Simulation summary

Within PBEsol, AgAlPt3O8 (No. 160) is found to have a density of 9.249 g/cm³, a mean distance to the nearest neighbour of 1.997 Å, a lattice constant a of 6.104 Å, a lattice constant c of 14.16 Å and a mean distance from the Al site to its 6 nearest neighbours of 2.056 Å.
cubic gallium(III) phosphide (biaxial ε_∥ = +1.2%, (001) plane) was studied in PBE, where its density equals 3.957 g/cm³, its mean distance to the nearest neighbour equals 2.394 Å, its shortest distance from P to its first shell of neighbours equals 2.394 Å, its longest distance from P to its first shell of neighbours equals 2.394 Å and its strain normal to the (001) plane equals -1.009 %. As measured, unstrained GaP (F-43m) has a density of 4.13 g/cm³ (theoretical density).
β′-ZnAg (No. 221) was studied in PBEsol, where its density equals 9.508 g/cm³, its mean distance to the nearest neighbour equals 2.699 Å, its lattice constant a equals 3.116 Å and its mean distance from the Zn site to its 8 nearest neighbours equals 2.699 Å. Experimentally, it has a = 3.16 Å (β', B2, medium-temperature phase).
Within PBE, Pt2Ge (No. 62) is found to have a density of 16.09 g/cm³, a mean distance to the nearest neighbour of 2.478 Å, a lattice constant a of 6.751 Å, a lattice constant b of 3.478 Å, a lattice constant c of 8.134 Å and a mean distance from the Pt site to its 13 nearest neighbours of 2.937 Å.
Within PBEsol, NaCuO4 (No. 38) is found to have a density of 3.764 g/cm³, a mean distance to the nearest neighbour of 1.855 Å, a lattice constant a of 3.408 Å, a lattice constant b of 3.179 Å, a lattice constant c of 12.26 Å and a mean distance from the Na site to its 6 nearest neighbours of 2.515 Å.
BaCd4La (No. 216) (+1.5% axial strain in the [001] direction) was studied in PBEsol, where its density equals 7.478 g/cm³, its mean distance to the nearest neighbour equals 3.194 Å, its shortest distance from La to its first shell of neighbours equals 3.561 Å, its longest distance from La to its first shell of neighbours equals 3.741 Å and its mean transverse strain equals -0.409 %.
Within LDA, Li2InCl5 (No. 87) is found to have a density of 3.092 g/cm³, a mean distance to the nearest neighbour of 2.353 Å, a lattice constant a of 7.875 Å, a lattice constant c of 5.300 Å and a mean distance from the In site to its 6 nearest neighbours of 2.534 Å.
wurtzite zinc(II) sulfide (No. 186) was studied in PBE, where its density equals 4.017 g/cm³, its mean distance to the nearest neighbour equals 2.355 Å, its lattice constant a equals 3.842 Å, its lattice constant c equals 6.301 Å and its mean distance from the Zn site to its 4 nearest neighbours equals 2.356 Å. When ZnS (P63mc) is measured, the density is 4.09 g/cm³ (wurtzite 2H, X-ray density) and a = 3.81, c = 6.26 Å (α, 300 K).
Within PBEsol, rock-salt titanium mononitride is found to have a density of 5.507 g/cm³, a mean distance to the nearest neighbour of 2.105 Å, a lattice constant a of 4.210 Å and a mean distance from the Ti site to its 6 nearest neighbours of 2.105 Å. As measured, TiN (Fm-3m) has a density of 5.43 g/cm³ (theoretical (fully dense) value) and a = 4.23 Å.
Within PBEsol, HfSi (hafnium monosilicide) (No. 65) is found to have a density of 10.13 g/cm³, a mean distance to the nearest neighbour of 2.718 Å, a lattice constant a of 3.857 Å, a lattice constant b of 4.586 Å, a lattice constant c of 3.830 Å and a mean distance from the Hf site to its 12 nearest neighbours of 2.900 Å. In the lab, HfSi (Pnma) shows a density of 10.28 g/cm³ (X-ray).
ordered TiVGe0.5Si0.5 (No. 99) was studied in PBE, where its density equals 5.558 g/cm³, its mean distance to the nearest neighbour equals 2.565 Å, its lattice constant a equals 3.564 Å, its lattice constant c equals 7.017 Å and its mean distance from the Ti site to its first shell of neighbours equals 2.838 Å.
ZrSiO4 (zirconium orthosilicate) (No. 113) was studied in PBEsol, where its density equals 4.989 g/cm³, its mean distance to the nearest neighbour equals 1.835 Å, its lattice constant a equals 4.501 Å, its lattice constant c equals 6.022 Å and its mean distance from the Zr site to its 6 nearest neighbours equals 2.078 Å. Measurements on ZrSiO4 (zircon, I41/amd) find a density of 4.7 g/cm³ (298 K).